First-principles data

1. Sc5Ag4In in P4/mmm: r²SCAN mean density of states in a window of roughly ±0.4 eV centred on EF 0.834 states/eV per atom
2. GaS (gallium monosulfide) in R-3m, rhombohedral, substitutional Si on the S site, 1 in every 14 substituted: r²SCAN+rVV10 a 3.635 Å, unit cell dimension c 22.76 Å, average distance from the dopant site to its 3 nearest neighbors 2.325 Å, atomic volume change ΔΩ/Ω0 0.445 %
3. layered hexagonal MgMoN2, substitutional Y on the Mg site, 1 in every 8 substituted: r²SCAN a 2.947 Å, unit cell dimension c 10.60 Å, average distance from the dopant site to its 6 nearest neighbors 2.259 Å, atomic volume change ΔΩ/Ω0 3.352 %
4. Bi2S3O12 in C2/c, monoclinic, substitutional Ge on the Bi site, 1 in every 4 substituted: BEEF-vdW calculated largest Eg near the Fermi energy 2.851 eV, calculated energy gap between occupied and unoccupied states 0.672 eV
5. Mg-Rh-Pd-Ga compound Mg3RhPd2Ga3 in P-62m, hexagonal: r²SCAN a 7.176 Å, unit cell dimension c 3.267 Å
6. Zr4SnSe5Te5 in P3m1, trigonal, substitutional Bi on the Te site (site 5 of 5), 1 in every 15 substituted: LDA (remark: doubtful: it includes the strain energy of another functional's geometry) substitution energy E_sub 1.6 eV
7. Au-In-Ga compound Au4InGa2, (10-11) surface slab, thickness t ≈ 11 Å (ordered-cell indices), Sn substitution at the outermost Ga sites: r²SCAN work function 4.5 eV
8. platinum palladium telluride (Pt5PdTe12) in C2/m, monoclinic, substitutional Se on the Te site (site 1 of 4), 1 in every 24 substituted: r²SCAN+D3(BJ) a 6.896 Å, unit-cell parameter b 11.95 Å, unit cell dimension c 11.47 Å, average distance from the dopant site to its 3 nearest neighbors 2.578 Å, atomic volume change ΔΩ/Ω0 -0.845 %